At the HSE06+D3(BJ) level, trigonal Sn3GeS2Se6 (P3m1, No. 156) shows a theoretical bandgap energy of 0.69 eV.

At the DFT (PBEsol) level, K2NaLiSSe (Pmm2) (+0.5% biaxial strain in the (100) plane) shows a total (electronic + ionic) dielectric constant of 10.8.

According to DFT (PBEsol), tetragonal Cu2MgCa3 (P4/mmm, No. 123) (remark: without LO-TO splitting) has a highest phonon wavenumber at q = 0 (without LO–TO splitting) of 209 cm^-1.

At the DFT (r2SCAN) level, orthorhombic Al4PAs2Sb (Pmm2, No. 25) shows a volume of 23.7 Å^3/atom.

At the MACE-MPA-0 (machine-learned potential) level, rhombohedral CoFe3Nb2 (R-3m, No. 166) shows a heat of formation of -0.15 eV/atom.

At the MS1 level, Ni2Co3 (I4/mmm) shows a DOS within ~0.2 eV of EF of 0.630 states/eV per atom, a spin polarization near the Fermi level of -53.32 % and a largest local magnetic moment (spin contribution) of 1.953 μ_B.

According to mBEEF, monoclinic AlRhBr6 (C2, No. 5) (in the RhAlCl6 lattice) has a theoretical direct band gap of 2.202 eV.

At the HSE12+SOC level, orthorhombic NbTi2HfN4 (Pmm2, No. 25) (in the HfZr2NbN4 lattice) shows a theoretical bandgap energy of 0.00 eV.

At the WC level, trigonal CuCd2Pt3 (P-3m1, No. 164) shows a DOS within ~0.2 eV of EF of 0.544 states/eV per atom.

At the hybrid DFT (HSE06) level, orthorhombic CoFeB (Ima2, No. 46) (remark: doubtful) shows a volume of 9.3 Å^3/atom.

According to DFT (r2SCAN), tetragonal SnMnBa (P4/nmm, No. 129) has a ρ of 5.513 g/cm3, a nearest-neighbor distance averaged over all atoms of 3.101 Å, an a-axis length of 4.824 Å, a c of 8.052 Å and a mean Ba-site bond distance (CN = 9) of 3.592 Å.

At the DFT (r2SCAN) level, rhombohedral Pt3Se8 (R-3, No. 148) shows a ρ of 8.732 g/cm3, a nearest-neighbor distance averaged over all atoms of 2.505 Å, an a-axis length of 8.768 Å, a c of 10.43 Å and an average Se-site bond length (first coordination sphere) of 2.519 Å.